Calculated properties

Ta2W2Co3 (space group P6/mmm, #191) by DFT-r2SCAN => net magnetization 0.00 μB per atom
marcasite-type RuAs2 (space group Pnnm) by DFT-r2SCAN => net magnetization 0.00 μB per atom
MnCoZnGe (space group I-4m2, #119) by DFT-r2SCAN => net magnetization 0.00 μB per atom
LaAgAs2 (space group Pnma, #62) by DFT-r2SCAN => net magnetization 0.00 μB per atom
KMn2VS4 (space group P2, #3) by r2SCAN+rVV10 => net magnetization 0.00 μB per atom
Y2SiCl2 (space group R-3m) by r2SCAN+rVV10 => net magnetization 0.00 μB per atom
HfNiSi (space group Pnma, #62) by DFT-PBE => net magnetization 0.00 μB per atom
RbMnF5 (space group P4/mmm) by r2SCAN+U => net magnetization 0.00 μB per atom
Rb2CuAuBr6 (space group C2/m) by HSEsol => net magnetization 0.00 μB per atom
RbLuMnSe3 (space group Cmcm, #63) by r2SCAN+rVV10 => net magnetization 0.00 μB per atom
K3AlAs2O6 (space group P-3m1, #164) by DFT-r2SCAN => net magnetization 0.00 μB per atom
FrRaBiThO6 (space group P4/nmm, #129) by DFT-r2SCAN => net magnetization 0.00 μB per atom